| compound | symmetry | case | theory | remark | log10 of the helium solubility (atoms per host atom) at 100 °C | log10 of the helium solubility (atoms per host atom) at 400 °C | log10 of the helium solubility (atoms per host atom) at 800 °C |
|---|---|---|---|---|---|---|---|
| Ir | Fm-3m | He interstitial (He_i), under 1 bar of He, if no compound forms | RPBE on rescaled r²SCAN geometries | not checked against measurements | -95.3 | -55.0 | -36.4 |
| RuAl | Pm-3m | He interstitial (He_i), under 1 bar of He, if no compound forms | RPBE on rescaled r²SCAN geometries | not checked against measurements | -70.1 | -41.6 | -28.3 |